[r2SCAN+rVV10] C8H10CdCl2N4 (Pc): elastic constant (C44) = 11.7 GPa, elastic constant (C55) = 5.8 GPa, elastic constant (C66) = 6.1 GPa, elastic constant (C15) = 3.1 GPa, elastic constant (C25) = -0.5 GPa, elastic constant (C35) = 2.6 GPa
[DFT-r2SCAN] In2Ni9V (#123): elastic constant (C11) = 264 GPa, elastic constant (C12) = 160 GPa, elastic constant (C13) = 156 GPa, elastic constant (C33) = 263 GPa, elastic constant (C44) = 116 GPa, elastic constant (C66) = 123 GPa
[DFT-r2SCAN] Ni8As2P (C2/m): elastic constant (C11) = 263 GPa, elastic constant (C12) = 144 GPa, elastic constant (C13) = 138 GPa, elastic constant (C22) = 308 GPa, elastic constant (C23) = 173 GPa, elastic constant (C33) = 267 GPa
[r2SCAN+rVV10] C9H10N4O3 (P-1): elastic constant (C45) = 0.3 GPa, elastic constant (C46) = -3.2 GPa, elastic constant (C56) = 0.1 GPa
[DFT-r2SCAN] Pt5CrV4 (#123): elastic constant (C11) = 461 GPa, elastic constant (C12) = 37.6 GPa, elastic constant (C13) = 141 GPa, elastic constant (C33) = 397 GPa, elastic constant (C44) = 159 GPa, elastic constant (C66) = 67.8 GPa
[r2SCAN+rVV10] C17H14Cu2I2NP (#2): elastic constant (C11) = 11.5 GPa, elastic constant (C12) = 9.6 GPa, elastic constant (C13) = 6.0 GPa, elastic constant (C22) = 18.8 GPa, elastic constant (C23) = 10.0 GPa, elastic constant (C33) = 17.0 GPa
[r2SCAN+rVV10] SbTe2 (#164) (remark: elastically unstable): elastic constant (C11) = 52.3 GPa, elastic constant (C12) = 46.6 GPa, elastic constant (C13) = 23.2 GPa, elastic constant (C33) = 28.5 GPa, elastic constant (C44) = -1.5 GPa, elastic constant (C14) = -3.1 GPa
[DFT-r2SCAN] Al3Ni2Nb (#123): elastic constant (C11) = 267 GPa, elastic constant (C12) = 109 GPa, elastic constant (C13) = 136 GPa, elastic constant (C33) = 221 GPa, elastic constant (C44) = 129 GPa, elastic constant (C66) = 86.5 GPa
[DFT-r2SCAN] Ba2Sr(PO4)2 (R-3m): elastic constant (C11) = 132 GPa, elastic constant (C12) = 65.8 GPa, elastic constant (C13) = 48.9 GPa, elastic constant (C33) = 158 GPa, elastic constant (C44) = 41.3 GPa, elastic constant (C14) = -7.9 GPa
[DFT-r2SCAN] Sc11Sb3O24 (#1): elastic constant (C44) = 66.2 GPa, elastic constant (C55) = 83.1 GPa, elastic constant (C66) = 80.2 GPa, elastic constant (C14) = 1.3 GPa, elastic constant (C15) = -13.7 GPa, elastic constant (C16) = 3.3 GPa
[DFT-r2SCAN] V8MoRu2 (C2/m): elastic constant (C44) = 99.0 GPa, elastic constant (C55) = 118 GPa, elastic constant (C66) = 105 GPa, elastic constant (C15) = 25.5 GPa, elastic constant (C25) = -30.8 GPa, elastic constant (C35) = 5.4 GPa
[DFT-r2SCAN] AgPd6Zr (#123): elastic constant (C11) = 257 GPa, elastic constant (C12) = 92.9 GPa, elastic constant (C13) = 155 GPa, elastic constant (C33) = 213 GPa, elastic constant (C44) = 88.1 GPa, elastic constant (C66) = 28.5 GPa
[DFT-r2SCAN] Al4PdCo3 (#123): elastic constant (C11) = 279 GPa, elastic constant (C12) = 117 GPa, elastic constant (C13) = 131 GPa, elastic constant (C33) = 259 GPa, elastic constant (C44) = 133 GPa, elastic constant (C66) = 134 GPa
[r2SCAN+rVV10] Ir3AuBi8 (R-3): elastic constant (C11) = 126 GPa, elastic constant (C12) = 66.3 GPa, elastic constant (C13) = 84.7 GPa, elastic constant (C33) = 136 GPa, elastic constant (C44) = 30.2 GPa, elastic constant (C14) = 8.1 GPa
[DFT-r2SCAN] NaAu(IO3)4 (P1): elastic constant (C44) = 21.9 GPa, elastic constant (C55) = 11.6 GPa, elastic constant (C66) = 10.0 GPa, elastic constant (C14) = 4.8 GPa, elastic constant (C15) = -0.8 GPa, elastic constant (C16) = 0.3 GPa
[DFT-r2SCAN] W3Ca3N5 (#2): elastic constant (C24) = -4.4 GPa, elastic constant (C25) = -16.6 GPa, elastic constant (C26) = 14.8 GPa, elastic constant (C34) = -8.2 GPa, elastic constant (C35) = 7.7 GPa, elastic constant (C36) = -11.9 GPa